{"formula": "Ti + La system (two neutral atoms in free space)", "case": "lowest-energy state found, with respect to the isolated atoms", "xc": "scalar-relativistic r2SCAN", "remark": "not checked against measurements", "interatomic potential energy U(r) at r = 0.3 Å [eV]": 7829.8, "interatomic potential energy U(r) at r = 0.35 Å [eV]": 5287.5, "interatomic potential energy U(r) at r = 0.4 Å [eV]": 3730.2, "interatomic potential energy U(r) at r = 0.45 Å [eV]": 2703.5, "interatomic potential energy U(r) at r = 0.5 Å [eV]": 1960.2, "interatomic potential energy U(r) at r = 0.6 Å [eV]": 1060.4}
{"formula": "Ni + Ag system (two neutral atoms in free space)", "case": "lowest-energy state found, with respect to the isolated atoms", "xc": "scalar-relativistic r2SCAN", "remark": "not checked against measurements", "interatomic potential energy U(r) at r = 0.7 Å [eV]": 588.3, "interatomic potential energy U(r) at r = 0.8 Å [eV]": 348.0, "interatomic potential energy U(r) at r = 0.9 Å [eV]": 215.4, "interatomic potential energy U(r) at r = 1 Å [eV]": 136.0, "interatomic potential energy U(r) at r = 1.1 Å [eV]": 86.14, "interatomic potential energy U(r) at r = 1.2 Å [eV]": 54.38}
{"formula": "Mg + Sc system (two neutral atoms in free space)", "case": "lowest-energy state found, with respect to the isolated atoms", "xc": "scalar-relativistic r2SCAN", "remark": "not checked against measurements", "interatomic potential energy U(r) at r = 0.45 Å [eV]": 813.8, "interatomic potential energy U(r) at r = 0.5 Å [eV]": 596.7, "interatomic potential energy U(r) at r = 0.6 Å [eV]": 343.8, "interatomic potential energy U(r) at r = 0.7 Å [eV]": 216.5, "interatomic potential energy U(r) at r = 0.8 Å [eV]": 146.6, "interatomic potential energy U(r) at r = 0.9 Å [eV]": 102.7}
{"formula": "isolated system of two neutral iron atoms", "case": "lowest-energy state found, with respect to the isolated atoms", "xc": "scalar-relativistic LDA", "remark": "not checked against measurements", "interatomic potential energy U(r) at r = 1.2 Å [eV]": 12.72, "interatomic potential energy U(r) at r = 1.3 Å [eV]": 5.204, "interatomic potential energy U(r) at r = 1.4 Å [eV]": 1.201, "interatomic potential energy U(r) at r = 1.5 Å [eV]": -1.414, "interatomic potential energy U(r) at r = 1.6 Å [eV]": -2.712, "interatomic potential energy U(r) at r = 1.8 Å [eV]": -3.500}
{"formula": "isolated system of two neutral chlorine atoms", "case": "lowest-energy state found, with respect to the isolated atoms", "xc": "scalar-relativistic MP2", "remark": "not checked against measurements", "interatomic potential energy U(r) at r = 0.35 Å [eV]": 1822.6, "interatomic potential energy U(r) at r = 0.4 Å [eV]": 1290.7, "interatomic potential energy U(r) at r = 0.45 Å [eV]": 939.1, "interatomic potential energy U(r) at r = 0.5 Å [eV]": 703.6, "interatomic potential energy U(r) at r = 0.6 Å [eV]": 426.7, "interatomic potential energy U(r) at r = 0.7 Å [eV]": 279.5}
{"formula": "Cl + Ba system (two neutral atoms in free space)", "case": "lowest-energy state found, with respect to the isolated atoms", "xc": "scalar-relativistic LDA", "remark": "not checked against measurements", "interatomic potential energy U(r) at r = 0.6 Å [eV]": 948.1, "interatomic potential energy U(r) at r = 0.7 Å [eV]": 571.9, "interatomic potential energy U(r) at r = 0.8 Å [eV]": 370.8, "interatomic potential energy U(r) at r = 0.9 Å [eV]": 250.1, "interatomic potential energy U(r) at r = 1 Å [eV]": 171.6, "interatomic potential energy U(r) at r = 1.1 Å [eV]": 118.0}
{"formula": "Ge + La system (two neutral atoms in free space)", "case": "lowest-energy state found, with respect to the isolated atoms", "xc": "scalar-relativistic PBE0", "remark": "not checked against measurements", "interatomic potential energy U(r) at r = 0.7 Å [eV]": 842.4, "interatomic potential energy U(r) at r = 0.8 Å [eV]": 506.5, "interatomic potential energy U(r) at r = 0.9 Å [eV]": 311.9, "interatomic potential energy U(r) at r = 1 Å [eV]": 200.7, "interatomic potential energy U(r) at r = 1.1 Å [eV]": 133.5, "interatomic potential energy U(r) at r = 1.2 Å [eV]": 89.93}
{"formula": "N + Ge system (two neutral atoms in free space)", "case": "lowest-energy state found, with respect to the isolated atoms", "xc": "scalar-relativistic Hartree-Fock", "remark": "not checked against measurements", "interatomic potential energy U(r) at r = 0.4 Å [eV]": 891.9, "interatomic potential energy U(r) at r = 0.45 Å [eV]": 629.6, "interatomic potential energy U(r) at r = 0.5 Å [eV]": 455.0, "interatomic potential energy U(r) at r = 0.6 Å [eV]": 253.8, "interatomic potential energy U(r) at r = 0.7 Å [eV]": 151.8, "interatomic potential energy U(r) at r = 0.8 Å [eV]": 94.53}